{"compound": "Ca5ScAg6", "space_group": "Cmmm", "method": "DFT (r2SCAN)", "N(E_F) [per eV per atom]": 0.76}
{"compound": "CeAcVN4", "space_group": "Cmcm", "method": "DFT (r2SCAN)", "Ac 5f electron count per atom (filled states)": 0.4, "occupied Ac 5f band center relative to the Fermi level [eV]": -2.55, "V 3d electron count per atom (filled states)": 3.1, "occupied V 3d band center relative to the Fermi level [eV]": -3.72, "N 2p electron count per atom (filled states)": 3.9, "occupied N 2p band center relative to the Fermi level [eV]": -2.65}
{"compound": "Sr2RhIr3Ga4", "space_group": "P-4m2", "method": "DFT (r2SCAN)", "unscreened intraband plasma energy [eV]": 3.64, "smallest principal value of unscreened ħω_p [eV]": 2.39, "lowest volume plasmon energy E_p [eV]": 13.33, "plasmonic FOM (−Re ε/Im ε) at 633 nm": 0.18, "solar absorptivity of the opaque material [%]": 40, "visible light transmission (VLT) through a 10 nm film [%]": 22}
{"compound": "SrPd4CuIn2", "space_group": "R-3m", "method": "DFT (r2SCAN)", "electric field gradient (EFG) V_zz at strontium nuclei [×10²¹ V/m²]": -5.77, "asymmetry parameter η of the Sr EFG tensor": 0.00, "magnitude of the Sr quadrupole coupling constant [MHz]": 42.6, "highest NQR transition frequency for Sr [MHz]": 7.10, "electric field gradient (EFG) V_zz at copper nuclei [×10²¹ V/m²]": -1.61, "asymmetry parameter η of the Cu EFG tensor": 0.00}
{"compound": "PuHBr4", "space_group": "P-1", "method": "r²SCAN+rVV10", "conduction-band effective mass 16° off the ac-plane normal [m_e]": 3.9, "effective mass m_n* for electrons 16° away from the a axis [m_e]": 21}
{"compound": "BiMnSe2Cl", "space_group": "C2/m", "method": "r²SCAN+rVV10", "atomic volume [Å^3/atom]": 24.8}
{"compound": "Sr8SbP4", "space_group": "C2/m", "method": "r²SCAN+rVV10", "Sb 5s electron count per atom (filled states)": 1.8, "occupied Sb 5s band center relative to the Fermi level [eV]": -8.54, "Sb 5p electron count per atom (filled states)": 4.9, "occupied Sb 5p band center relative to the Fermi level [eV]": -1.61, "P 3p electron count per atom (filled states)": 5.0, "occupied P 3p band center relative to the Fermi level [eV]": -1.77}
{"compound": "Yb6IrO12", "space_group": "R-3", "method": "DFT (r2SCAN)", "J_s [T]": 0.43}
{"compound": "La6IrSb2", "space_group": "P-62m", "method": "r²SCAN+rVV10", "product of resistivity and electron mean free path along the least favourable axis [×10⁻¹⁶ Ω m²]": 45.6, "degree of spin polarization of the current [%]": 5}
{"compound": "Ba2Pd4AgBi3", "space_group": "P-4m2", "method": "r²SCAN+rVV10", "volume-specific absorption cross-section σ_abs/V of a small sphere in H₂O (400–700 nm) [μm²/μm³]": 24, "volume-specific absorption cross-section σ_abs/V of a small sphere in H₂O (700–1350 nm) [μm²/μm³]": 9.1}
{"compound": "ScMnRuSi2", "space_group": "I-4m2", "method": "DFT (r2SCAN)", "intensity reflection coefficient at 450 nm [%]": 49, "intensity reflection coefficient at 550 nm [%]": 50, "intensity reflection coefficient at 633 nm [%]": 54, "intensity reflection coefficient at 650 nm [%]": 54}
{"compound": "Ba2MgPt2Sn3", "space_group": "Cm", "method": "DFT (r2SCAN)", "mean imaginary dielectric constant ε₂ due to interband transitions at wavelengths of 800 to 2500 nm": 34}